Al- and Mo-codoped o-HfO2 (Pca2₁), Al at 12.5% and Mo at 6.25% of the cation sublattice, zero stress, one Hf26Al4Mo2O64 SQS supercell, coherent switching, oxygen moving across the cation planes, Pbcm pathway; r²SCAN+rVV10; mean anion–cation relative displacement 0.818 Å; path-averaged effective charge of an anion -2.04 e
diamond (carbon), Li in an interstitial position, in the q = +1 charge state; HSE06 (partly with r²SCAN force constants) + T-matrix (remark: not checked against measurements; from a small supercell, whose images affect the defect strongly); frequency of the lowest phonon-scattering resonance, sharp or broad, determined from scattering phase shifts 27 THz
HfSiO4 (hafnium orthosilicate) (I41/amd), P–Y defect pair (P_{Si}–Y_{Hf}), charge +1, spin 1/2, about Cs symmetry, nucleus: P with 4 O at 1.53 to 1.54 Å, part of the defect, 5.28 Å from the atom with the most spin; DD-PBE0 on HSE06 geometries; net unpaired spin inside the atomic Voronoi polyhedron 0.000 electrons
amorphous Ga2O3, Ga atom (neighbours O at 1.85, 1.85 and 1.89 Å; nearest metal Ga at 2.82 Å; 1.41 Å from the defect) with the most spin in its sphere at an O vacancy with one H 2.9 Å away (charge 0; as H on metal; the missing O was bonded to 3 Ga; the metals nearest to the vacant site are Ga at 1.4 Å, Ga at 1.8 Å, Ga at 2.6 Å, Ga at 3.4 Å and Ga at 3.5 Å); HSE06 on r²SCAN geometries (remark: not checked against measurements; a learned potential made the glass; this method's Ga and In couplings were 30 to 70% too small in two measured radicals; the isotropic part lacks core polarization; this form is never the stable one in HSE06); Fermi contact term of the ⁶⁹Ga nucleus 2190 MHz; smallest-magnitude principal value of the ⁶⁹Ga hyperfine tensor 2117 MHz; intermediate-magnitude principal value of the ⁶⁹Ga hyperfine tensor 2122 MHz; principal value of A(⁶⁹Ga) with the largest magnitude 2332 MHz
Si (silicon) (Fd-3m), cleavage along a (100) plane doped with Sb at Si sites, 1.69 Sb atoms/nm² (1 per 4 primitive surface cells), charge-neutral supercell, cleaved between atomic layers 1.36 Å apart; DFT (r2SCAN); tensile stress across the cleavage plane when rigidly opened by 2.2 Å 4.58 GPa
zircon (ZrSiO4), vacancy–vacancy defect pair (V_{O}–V_{O}), charge -1, spin 1/2, about C2 symmetry, nucleus: Zr with 6 O at 2.23 to 2.32 Å, with the most spin; DD-PBE0 on HSE06 geometries (remark: hardly checked against measurements for such a metal; this charge is never the stable one; the orbital term is left out, and may be large; the isotropic part lacks core polarization); ⁹¹Zr dipolar hyperfine term T (A∥ = a_iso + 2T) 23.4 MHz
gas-phase dissociation SbCl2(NEtMe) → SbCl(NEtMe) + Cl; B2GP-PLYP-D3(BJ)//ωB97X-D3(BJ) (remark: not checked against measurements); 0 K bond dissociation energy 3.47 eV
4H-silicon carbide, C–Cl defect pair (C_{Si}–Cl_{C}), lowest-energy configuration for each charge state; hybrid DFT (HSE06) (remark: not checked against measurements); formation enthalpy change ΔHf of the defect (q = +2, EF = E_VBM) at -1.5% hydrostatic volumetric strain 41 meV; formation enthalpy change ΔHf of the defect (q = +2, EF = E_VBM) at +1.5% hydrostatic volumetric strain -45 meV; E_form(ε_biax = -2%) − E_form(ε_biax = 0), (001) plane, q = +2, EF = EV 347 meV; E_form(ε_biax = +2%) − E_form(ε_biax = 0), (001) plane, q = +2, EF = EV -66 meV; change in defect formation energy at -1% strain under uniaxial stress along [100] for charge state +2, most favorable orientation, Fermi level at the VBM 88 meV; change in defect formation energy at +1% strain under uniaxial stress along [100] for charge state +2, most favorable orientation, Fermi level at the VBM -20 meV
threefold-coordinated Si atom bonded to two Si and one O, close to the HfSiO4/Si(001) interface, 0.7 Å into the Si from interface 1, the upper (001) face of Si against HfSiO4, total charge +1, reaction: Si-H + H on an anion → bare Si + H2; hybrid DFT (HSE06) (remark: one path at one site in one model; this method missed its lab check); energy of the transition state with respect to a lone neutral dangling bond, a free H2 molecule and a hole at the Si VBM -0.19 eV; energy of the final configuration relative to an isolated uncharged dangling bond, H2 in vacuum and a hole at the valence-band maximum of silicon -0.29 eV
Ga-Zn-O in the amorphous phase (Ga:Zn at. ratio 1:1), Ga atom (bonded to 5 O; 4.00 Å from the defect) at interstitial H (charge -1; as H on metal; nearest metals Zn at 1.6 Å, Ga at 2.1 Å, Ga at 2.4 Å, Zn at 3.0 Å and Zn at 3.1 Å); HSE06 on r²SCAN geometries (remark: such values missed their lab check; a learned potential made the glass; usually not the lowest form at this charge); ⁷¹Ga NMR quadrupolar coupling parameter C_Q -2.2 MHz
ferroelectric orthorhombic hafnia, Sc–Ta defect pair (Sc_{Hf}–Ta_{Hf}), lowest-energy configuration for each charge state; hybrid DFT (HSE06) (remark: the supercell may bias an open shell's anisotropy; not checked against measurements); defect level E(+1/0) − Ev, hydrostatic strain with ΔV/V₀ = -1.5% 0.571 eV; defect level E(+1/0) − Ev, hydrostatic strain with ΔV/V₀ = +1.5% 0.593 eV; ε(+1/0) − E_VBM at -2% biaxial (001) strain 0.583 eV; ε(+1/0) − E_VBM at +2% biaxial (001) strain 0.587 eV; ε(+1/0) − E_VBM under [100] uniaxial stress at -1% strain 0.577 eV; ε(+1/0) − E_VBM under [100] uniaxial stress at +1% strain 0.587 eV
hydroxylated monoclinic ZrO2(-111), with 4.5 bridging OH per nm², C atom (bonded to 3 H and C) of intact adsorbed Pt(MeCp)Me3, coverage 0.75 per nm²; r²SCAN+rVV10; d(C–H) 1.09 Å; bond length d(C-C) 1.49 Å; z − z(top heavy atom of the adsorbate-free surface) 2.9 Å
a single In adatom on monolayer 1T-HfS2; rev-vdW-DF2 (remark: the same calculation in r2SCAN+rVV10 missed its lab check on barriers); adatom migration barrier for hopping in the most favourable direction 0.093 eV
Rh (rhodium metal) (Fm-3m), (5 3 -1)-oriented surface, off-cut from (110), not reconstructed; r²SCAN+rVV10 on rescaled PBEsol geometries (remark: not checked against measurements; run without spin, though a magnetic state lies lower); E_surf 3.12 J/m2
amorphous In-Ga-Zn-O (In:Ga:Zn = 2:3:1), O atom (bonded to 2 In and 1 Ga; 3.23 Å from the defect) at an O vacancy (charge 0; the missing O was bonded to 3 In; nearest metals In at 1.8 Å, In at 2.0 Å, In at 2.5 Å, Zn at 3.4 Å and Ga at 3.5 Å); LAK on r²SCAN geometries (remark: such values missed their lab check; a learned potential made the glass); ¹⁷O quadrupolar coupling constant C_Q 4.86 MHz
the aqueous cleavage of the Si-O bond of Si(CH3)2(OH)-OH (a cluster model of a low-k organosilicate) by water (helped by H3PO4), 3 further explicit waters, etchant at 1 mol/L, an alternative to the lowest path found, associative path; ωB97M-V/C-PCM//B3LYP-D4 (remark: this method missed its lab check); overall free-energy barrier ΔG‡ (25 °C, largest climb from the reactants or any earlier minimum) 97.6 kJ mol⁻¹